compound & symmetry & system & theory & result \\
\hline
(010)-oriented orthorhombic CuCdVO$_4$ surface & Cmcm, #63 & - & the study of adsorption in HSE06+D4 (starting from r2SCAN's structures) & energy of adsorption of H$_2$O from the D4-corrected HSE06 hybrid functional -0.87 eV; energy of adsorption of NH$_3$ from the D4-corrected HSE06 hybrid functional -1.06 eV; HSE06+D4 adsorption energy difference (H$_2$O minus NH$_3$) 0.19 eV \\
(100)-oriented orthorhombic Ru$_4$ZnP$_2$ surface & Pnma, #62 & slab: large & the study of adsorption in HSE06+D4 (starting from r2SCAN's structures) & energy of adsorption of H$_2$O from the D4-corrected HSE06 hybrid functional -0.23 eV; energy of adsorption of NH$_3$ from the D4-corrected HSE06 hybrid functional -1.29 eV; HSE06+D4 adsorption energy difference (H$_2$O minus NH$_3$) 1.059 eV \\
PrAsO4 & I41/a & (001) surface & the study of adsorption in HSE06+D4 (starting from r2SCAN's structures) & energy of adsorption of H$_2$O from the D4-corrected HSE06 hybrid functional -1.12 eV \\